Computed values

Crystal  Space group  Functional  Electron effective mass m* [m_e]
CaCePa₂O₈  No. 119  DFT (r2SCAN)  16.00
CuMg₂AlSe₄  No. 121  DFT (r2SCAN)  0.19
Sr₂Hg(BO₃)₂  No. 12  DFT (r2SCAN)  0.55
La₂MgFeO₆  No. 12  r2SCAN+U  33.00
BiVO4  Pnna  DFT (r2SCAN)  2.90
Tc(SeO3)2  P21/c  DFT (r2SCAN)  9.40
Fr₂TbAgBr₆  No. 225  r2SCAN+rVV10  0.30
RbKSiSe₂S  No. 12  r2SCAN+rVV10  0.94
C₉H₇N₃O  No. 15  r2SCAN+rVV10  4.70
RaSr₂O₃  No. 164  DFT (r2SCAN)  0.55
C₁₅H₁₈O₂S  No. 4  r2SCAN+rVV10  2.20
NdZnB₅O₁₀  No. 14  DFT (r2SCAN)  0.79